First-principles data

polar o-HfO2 with 6.25% of the cations replaced by Ce ((001)-oriented film at +1% epitaxial strain, biaxial, one Hf30Ce2O64 special quasirandom structure, uniform switching in which polar layers become spacers and vice versa) was studied in r²SCAN+rVV10 (remark: not checked against measurements), where its end-point energy difference of the switching path (final minus initial) at fixed dopant arrangement equals 0.0 meV per formula unit and its spontaneous polarization Ps (half the switched charge along c) equals 48.3 μC/cm2.
erbium-doped HfO2 in the polar Pca2_1 phase, Er on 6.25% of cation sites with compensating V_O on 1.56% of O sites ((111)-oriented film at +2% epitaxial strain, biaxial, one Hf30Er2O63 special quasirandom structure, uniform switching in which polar layers become spacers and vice versa) was studied in DFT (LDA) (remark: not checked against measurements), where its end-point energy difference of the switching path (final minus initial) at fixed dopant arrangement equals 10.9 meV per formula unit and its spontaneous polarization Ps (half the switched charge along c) equals 46.2 μC/cm2.